Task: estimate the DFT (PBEsol) result for the Pt5Al(010) surface (Cmmm, no. 65) (11.7 Å thick).
Answer: γ_surf 2.02 J m⁻²

Task: estimate the r2SCAN meta-GGA result for the Ca2BiF(001) surface (P4/nmm, no. 129) (8.8 Å thick).
Answer: γ_surf 0.48 J m⁻²

Task: estimate the AM05 result for the TiPtAu(100) surface (P4/nmm, no. 129) (10.1 Å thick) (remark: doubtful: it includes the strain energy of another functional's geometry).
Answer: γ_surf 2.47 J m⁻²

Q: What does r2SCAN meta-GGA give for the ordered Ga0.5Al1.5NP(11-20) surface (P3m1, no. 156) (5.2 Å thick)?
A: The γ_surf is 0.83 J m⁻².

Q: What does optB88-vdW give for the Ru2Al3(110) surface (I4/mmm, no. 139) (4.3 Å thick) (remark: doubtful: it includes the strain energy of another functional's geometry)?
A: The γ_surf is 2.17 J m⁻².

Task: estimate the HISS result for the Sc3HfSn2C2(11-20) surface (P3m1, no. 156) (8.3 Å thick) (remark: doubtful: it includes the strain energy of another functional's geometry).
Answer: γ_surf 1.86 J m⁻²

Q: What does PET-MAD-S 1.6 (machine-learned potential) give for the LaAuSn(110) surface (F-43m, no. 216) (4.9 Å thick)?
A: The γ_surf is 1.01 J m⁻².

Q: What does r2SCAN meta-GGA give for the (100) surface of Cr4Fe (C2/m) (11.5 Å film) (remark: doubtful)?
A: The γ_surf is 3.40 J m⁻².

Q: What does SG4 give for the Ag8Al(001) surface (I4/mmm, no. 139) (8.1 Å thick) (remark: doubtful: it includes the strain energy of another functional's geometry)?
A: The γ_surf is 1.19 J m⁻².

Task: estimate the r²SCAN+SOC result for the Fe5Si(10-10) surface (P-3m1, no. 164) (6.8 Å thick) (remark: doubtful: it includes the strain energy of another functional's geometry).
Answer: γ_surf 2.52 J m⁻²

Task: estimate the r2SCAN meta-GGA result for the Fe3Co2Ni3(110) surface (P4mm, no. 99) (3.4 Å thick).
Answer: γ_surf 2.43 J m⁻²

Task: estimate the r2SCAN meta-GGA result for the AgNi2GaF8(010) surface (Cmmm, no. 65) (10.1 Å thick).
Answer: γ_surf 0.41 J m⁻²

Task: estimate the r2SCAN meta-GGA result for the K2TeBr4I2(001) surface (C2/m, no. 12) (12.9 Å thick).
Answer: γ_surf 0.07 J m⁻²

Task: estimate the HSE06 hybrid DFT result for the (100) surface of Fe3Al (I4/mmm) (4.0 Å film) (remark: doubtful: it includes the strain energy of another functional's geometry).
Answer: γ_surf 1.91 J m⁻²

Task: estimate the HSE06 hybrid DFT result for the Fe3As(111) surface (Pm-3m, no. 221) (6.2 Å thick) (remark: doubtful: it includes the strain energy of another functional's geometry).
Answer: γ_surf 1.27 J m⁻²

Task: estimate the DFT (PBEsol) result for the InAl2P2Sb(100) surface (I-4m2, no. 119) (6.2 Å thick).
Answer: γ_surf 0.77 J m⁻²